Calculated properties

amorphous SiO2 with 4.1 OH per nm², C atom (in C4H12NSi; bonded to 3 H and C; one of 3 alike) of the adsorbed product of the step O-H* + SiH2(NHtBu)2 → O-SiH2(NHtBu)* + tBuNH2, coverage 0.69 per nm²
functional: HSE06 ΔSCF on r2SCAN+rVV10 geometries
remark: not checked against measurements; one small patch, and a learned potential made the glass; the surface is metastable, as it has a lower form; the product may have lower forms
core-level C 1s binding-energy shift (relative to C bonded to 3 H and C in gaseous SiH2(NHtBu)2): -0.17 eV